crystal & system & method & remark & result \\
\hline
(110) surface of germanium with every outermost atom terminated by a single hydrogen atom & etch step (*Ge)(*GeH)2Ge(NH2) + HF(g) → (*Ge)(*GeH)GeF(NH2) + *GeH2 (HF breaking the Ge-Ge chain bond), 1.36 nm² cell & r2SCAN+rVV10 & this method missed its lab check on barriers & activation energy from the adsorbed state 2.29 eV; E(TS) − E(separated reactants) 1.66 eV; Ea,rev 0.96 eV \\
Si(110) with H termination away from the reaction site & reaction SiH4(g) → SiH3* + H* (dissociative adsorption) at two top atoms that face each other across a trough (bare Si and bare Si), 1.25 nm² cell & r2SCAN+rVV10 & this method missed its lab check on barriers; a barrierless path may exist & activation energy from the adsorbed state 0.15 eV; apparent activation energy (TS relative to the separated reactants) -0.02 eV; Ea,rev 2.33 eV; ΔE‡_overall, largest rise from any state to a subsequent one 0.15 eV \\
clean m-HfO2(-111) & etch step *HfF + HF(g) → *HfF-F + H (on 1 O), where F is shared with Hf (HF splitting its H-F bond; once the site has reacted with 1 HF), 1.31 nm² cell & ωB97M-V//r2SCAN+rVV10 & not checked against measurements; a higher saddle may lie on the way; the saddle covers only a later part of the step & activation energy from the initial state 0.05 eV; energy of the transition state relative to the isolated reactants -1.40 eV \\
α-cristobalite SiO2(101) with 4.9 ≡Si-OH per nm² (one OH per surface Si bearing it) & etch step (*O)2SiF2 + HF(g) + NH3(g) → (*O)SiF3 + *OH + NH3(g) (HF breaking the Si-O back bond, with NH3 as the proton's relay; once the site has reacted with 1 HF), 1.63 nm² cell & r2SCAN+rVV10 & this method missed its lab check on barriers; a higher saddle may lie on the way & activation energy from the adsorbed state 0.70 eV; energy of the transition state relative to the isolated reactants -1.03 eV; reverse barrier from an intermediate 0.55 eV; largest cumulative energy rise from any state to a later one on the reaction and desorption pathway 1.30 eV \\
hydroxylated α-Al2O3(0001) surface with 5.1 nm⁻² terminal and 5.1 nm⁻² bridging OH & reaction O-H* + GaMe3 → O-GaMe2* + CH4 (first ligand exchange), 1.37 nm² cell & RPBE//r2SCAN+rVV10 & r2SCAN+rVV10 missed its lab check on barriers & activation energy from the adsorbed state 0.83 eV; ΔE‡ relative to separated reactants 1.04 eV; activation barrier for the reverse reaction, starting from the adsorbed products 2.13 eV \\
β-Si3N4(0001) at surface densities of 6.0 F nm⁻² and 6.0 NH nm⁻² & etch step (*N)SiF3 + HF(g) + H2O(g) → *NH + H2O(g) + SiF4(g) (HF breaking the last Si-N back bond, with H2O as the proton's relay; once the site has reacted with 2 HF), 1.50 nm² cell & rev-vdW-DF2//r2SCAN+rVV10 & r2SCAN+rVV10 missed its lab check on barriers & activation energy from the adsorbed state 1.15 eV; E(TS) − E(separated reactants) 0.17 eV; Ea,rev (from adsorbed products) 1.63 eV \\
4H-SiC(0001), with one H on each top Si atom & etch step (*C)3Si• + Cl2(g) → (*C)3SiCl + Cl(g) (the dangling bond taking Cl from Cl2), 0.98 nm² cell & r2SCAN+rVV10 & this method missed its lab check on barriers; no saddle was found; on the hexagonally stacked one of this polytype's two terraces; semilocal DFT tends to lower or remove radicals' barriers & activation energy relative to the start of the reaction path 0.00 eV; max(E_later − E_earlier) over all pairs of states on the reaction pathway, desorption included 0.27 eV \\
amorphous SiBCN with 8 at.% H (Si28B24N54C8H10 model) & reaction Si-C + CH3OH → Si-OCH3 + H-C of one molecule with one Si-C bond, at one 1.82 Å bond picked for a low transition state, with the attacked Si bonded to 3 N and 1 C, and the leaving C to 1 B and 2 Si at angles of 106° and 133° to the bond & PBE0-D3(BJ) on r2SCAN+rVV10 geometries & barely checked against measurements; the glass is a bond-switching model; other bonds change too; this glass's gap and easiest reactions may be those of defects; probably about 0.2 eV too low, to judge by coupled cluster on molecules; the attacked bond doesn't fully break & ETS − E(lowest state of the molecule beside the bond) 0.81 eV \\
InF3(01-12) & ligand transfer F* + SiCl4 → Cl* + SiFCl3, which hands Cl to a top In atom (originally bonded to 6 F; already with 2 Cl in place of as many F), 1.17 nm² cell & r2SCAN+rVV10 & this method missed its lab check on barriers; a higher saddle may lie on the way; the saddle covers only a later part of the step & activation energy from the adsorbed state 1.35 eV; energy of the transition state relative to the isolated reactants 0.87 eV; largest cumulative energy rise from any state to a later one on the reaction and desorption pathway 1.35 eV \\
InN (10-10) surface, otherwise clean & reaction CH3* + H* → CH2* + H2(g) (elimination from an adsorbed fragment; the group's H leaves with the other site's H, and its C atom bonds to that site) at two bonded surface atoms (In-CH3 and N-H), 1.61 nm² cell & rev-vdW-DF2//r2SCAN+rVV10 & not checked against measurements; other bonds change too & activation energy 3.06 eV; reverse barrier from an intermediate 1.85 eV \\
otherwise clean GaAs(001) with the c(4×4)α reconstruction & reaction AsH2C(CH3)3(g) + Cl* → AsHC(CH3)3* + HCl(g) (exchange with a surface group; the molecule's H atom bonds to the surface group's Cl atom, and the rest of the molecule stays on the surface) at a surface Ga atom, a neighbouring As bears H, the dimer is the middle one of its block, 1.28 nm² cell & RPBE//r2SCAN+rVV10 & not checked against measurements; the barrier may be largely the molecule's release from another site & activation energy from the adsorbed state 1.64 eV; apparent activation energy (TS relative to the separated reactants) 1.53 eV \\
(110) surface of ZnF2 with one extra ZnF2 unit & ligand transfer F* + SiCl4 → Cl* + SiFCl3, which hands Cl to the added Zn atom (originally bonded to 5 F), 1.65 nm² cell & rev-vdW-DF2//r2SCAN+rVV10 & r2SCAN+rVV10 missed its lab check on barriers; a barrierless path may exist & activation energy from the adsorbed state 0.11 eV; energy of the transition state relative to the isolated reactants -0.48 eV; reverse activation barrier relative to the adsorbed products 0.81 eV \\
adsorbate-free β-Ga2O3(010) & etch step *OH + *OH → *O + H2O(g) (H2O forming from OH and a neighbouring OH; once the site has reacted with 2 HF), 1.37 nm² cell & rev-vdW-DF2//r2SCAN+rVV10 & not checked against measurements; a higher saddle may lie on the way; the initial surface may have a lower form; the saddle covers only a later part of the step; the surface is metastable, as it has a lower form & activation energy 1.63 eV \\
amorphous-phase SnO2 & reaction Sn-O + NH3 → Sn-NH2 + H-O of one molecule with one Sn-O bond, at one 2.05 Å bond picked for a low transition state, with the attacked Sn bonded to 5 O, and the leaving O to 3 Sn at angles of 106° and 126° to the bond & r2SCAN+rVV10 & barely checked against measurements; a learned potential made the glass; other bonds change too; probably about 0.2 eV too low, to judge by coupled cluster on molecules; the search is unsure in glasses with a metal; includes the molecule's move from another atom, where it may react more easily; the attacked bond doesn't fully break & ETS − E(lowest state of the molecule beside the bond) 0.47 eV \\
bare W(110) surface & etch step CF4(g) → CF2 (on 1 W) + 2 F (each on 1 W) (CF4 breaking its C-F bond), 1.13 nm² cell & rev-vdW-DF2//r2SCAN+rVV10 & not checked against measurements & activation energy from the adsorbed state 1.10 eV; energy of the transition state relative to the isolated reactants 0.97 eV; reverse reaction barrier 3.55 eV; max_(i<j) (Ej − Ei) along the reaction path 1.10 eV \\
hydroxylated m-ZrO2(001) with 7.5 bridging OH groups per nm² & reaction O-Hf(C5H5)(NMe2)2* + H2O → O-Hf(C5H5)(NMe2)(OH)* + HNMe2 (co-reactant's ligand exchange; following O-H* + HfCp(NMe2)3 → O-Hf(C5H5)(NMe2)2* + HNMe2; the grafted Hf is bonded to two O and one OH of the surface), 1.07 nm² cell & RPBE//r2SCAN+rVV10 & r2SCAN+rVV10 missed its lab check on barriers; a higher saddle may lie on the way; the barrier may be largely the molecule's release from another site; the saddle may be that of another motion & forward activation energy, maximum minimum-to-transition-state rise 0.83 eV; apparent activation energy (TS relative to the separated reactants) 0.62 eV; E_rev‡, largest minimum-to-saddle rise 0.55 eV \\
otherwise clean AlAs(110) & reaction AsH3(g) + Cl* → AsH2* + HCl(g) (exchange with a surface group; the molecule's H atom bonds to the surface group's Cl atom, and the rest of the molecule stays on the surface) at a surface Al atom, a neighbouring As bears H, 1.36 nm² cell & r2SCAN+rVV10 & not checked against measurements; the barrier may be largely the molecule's release from another site; the saddle may be that of another motion & activation energy from the adsorbed state 1.88 eV; ΔE‡ relative to separated reactants 0.84 eV; activation barrier for the reverse reaction, starting from the adsorbed products 0.08 eV; overall barrier Eb (biggest climb from any state to a downstream state, up to and including desorption) 2.37 eV \\
(0001) facet of LaF3 & ligand transfer F* + SiI4 → I* + SiFI3, which hands I to a top La atom (originally bonded to 9 F), 1.33 nm² cell & rev-vdW-DF2//r2SCAN+rVV10 & r2SCAN+rVV10 missed its lab check on barriers; other bonds change too & activation energy from the adsorbed state 0.53 eV; energy of the transition state relative to the isolated reactants -0.09 eV; reverse activation barrier relative to the adsorbed products 1.14 eV; largest cumulative energy rise from any state to a later one on the reaction and desorption pathway 0.67 eV \\
anatase TiO2(001) ALD starting surface with 4.7 terminal hydroxyls (OH) per nm² & reaction O-H* + O-Ti(OEt)3* → (O)2Ti(OEt)2* + EtOH (later ligand exchange; following O-H* + Ti(OEt)4 → O-Ti(OEt)3* + EtOH; the grafted Ti is bonded to one O and one OH of the surface), 1.28 nm² cell & rev-vdW-DF2//r2SCAN+rVV10 & r2SCAN+rVV10 missed its lab check on barriers; a higher saddle may lie on the way; a lower path may exist & activation energy 0.66 eV; Ea,rev (from adsorbed products) 0.38 eV; max(Ej − Ei) over all states i and later states j of the reaction path, including the desorbed state 0.84 eV \\
α-AlF3(01-12) at its sixfold-coordinated site & ligand transfer F* + HI → I* + HF, which hands I to a top Al atom (originally bonded to 6 F), 1.92 nm² cell & HSE06-D3(BJ)//r2SCAN+rVV10 & r2SCAN+rVV10 missed its lab check on barriers; a higher saddle may lie on the way; the barrier may be largely the molecule's release from another site & activation energy from the adsorbed state 1.15 eV; energy of the transition state relative to the isolated reactants 0.34 eV; reverse activation barrier relative to the adsorbed products 1.42 eV; largest cumulative energy rise from any state to a later one on the reaction and desorption pathway 1.39 eV \\